DFT results

rhombohedral CdInSbTe [No. 160]; an optimally tuned hybrid (PBE-based); tuned short-range Hartree–Fock exchange fraction 25.3 %; spatial spread of the Wannier orbital on which the hybrid functional is tuned 4.64 Å²